Crystal; Symmetry; System; Method; Remark; Work function Φ [eV]
L10 NiZn; P4/mmm; (110) surface, 11.5 Å film; DFT-PBE; -; 4.5
PdAsSe; #198; (110)-oriented surface, 12.9 Å thick film; WC; -; 5.1
Ni2GeNb; #59; (100)-oriented surface, 6.0 Å thick film; DFT-PBEsol; -; 4.4
HfTe2; #164; 2D sheet, 2 ML; DFT (r2SCAN); -; 4.8
Fe4Ni; #12; (100)-oriented surface, 5.7 Å thick film; DFT-PBEsol; -; 4.2
CoFe; -; (110)-oriented film, ca. 8 Å thick, outermost iron exchanged for platinum; DFT (r2SCAN); -; 5.3
ZrMoN2; #187; (11-20)-oriented surface, 4.5 Å thick film; DFT-PBE; -; 3.5
Hf4CP4; #139; (100)-oriented surface, 6.8 Å thick film; DFT-PBE; -; 4.3
TaW2; P-3m1; (10-10) surface, 15.8 Å film; DFT (r2SCAN); -; 4.2
FeB-type TiB; -; (001)-oriented surface, 6.8 Å thick film; DFT-PBE; -; 3.3
ordered Sn0.5Ge0.5Bi2Te4; #8; 2D sheet, 2 ML; DFT (r2SCAN); doubtful; 5.3
Ti; -; (11-20)-oriented film, ca. 9 Å thick, outermost titanium exchanged for tantalum; DFT-PBE; -; 3.8